Q: What does DFT-r2SCAN give for Mn replacing Te (Mn(Te)) in beta-TeO3 (6.25% Mn-doped)?
A: The a-axis length is 4.926 angstrom, the cell length c is 13.05 angstrom, the doped-site bond distance d_avg, averaged over the 6 nearest neighbours is 1.852 angstrom and the ΔV_atom/V_atom is -0.965 %.

Task: estimate the DFT-r2SCAN result for Y3CaSi8 in P-4m2, tetragonal.
Answer: near-Fermi-level density of states (DOS, window half-width ≈ 0.4 eV) 0.351 states/eV per atom

Task: estimate the DFT (LDA) result for a (11-20)-oriented surface of SnCd4S4Se in R3m, rhombohedral (thickness t = 7.8 Å).
Answer: E_vac − E_CBM 4.5 eV

Q: What does mTASK give for a (1 0 0)-oriented surface of PtLi2F6 in P42/mnm, tetragonal (thickness t = 4.6 Å)?
A: The E_vac − E_CBM is 6.5 eV.

Q: What does SevenNet-l3i5 (machine-learned potential) give for Sn3GaPd2Sc6 in I4mm, tetragonal?
A: The formation enthalpy is -0.7 eV/atom.

Task: estimate the HISS result for Ca4Ga2N in I41/amd.
Answer: near-Fermi-level density of states (DOS, window half-width ≈ 0.4 eV) 0.262 states/eV per atom

Q: What does AM05 give for ZnCu2GeTe3Se in Cm, monoclinic (remark: doubtful: it includes the strain energy of another functional's geometry)?
A: The ΔE_mix vs. I-42m Cu2ZnGeTe4 and I-42m Cu2ZnGeSe4 is 7.262 meV atom⁻¹.

Q: What does optB88-vdW give for a neutral Ba-on-Zr antisite in BaZrSiO5 in C2/c (32-atom cell)?
A: The calculated largest Eg near the Fermi energy is 3.442 eV and the calculated electronic gap between occupied and empty levels is 0.279 eV.

Q: What does DFT-HSE06 give for the (11-20) surface of TiNb3C2As2 in P3m1 (8.2 Å film)?
A: The calculated Eg is 0.0 eV.

Q: What does rVV10 give for Rh substituting for Si in orthorhombic SiS2 in Ibam (6.25% Rh)?
A: The a-axis length is 5.432 angstrom, the unit-cell parameter b is 9.545 angstrom, the cell length c is 5.671 angstrom, the doped-site bond distance d_avg, averaged over the 4 nearest neighbours is 2.262 angstrom and the ΔV_atom/V_atom is 0.596 %.

Q: What does DFT-r2SCAN give for As substituting for Se in a sheet of HgTeSe2 (1 in 24)?
A: The energy of substitution is 0.9 eV.

Task: estimate the DFT-r2SCAN result for Zn3Si2GeP6 in C2, monoclinic.
Answer: volume per atom 19 A^3/atom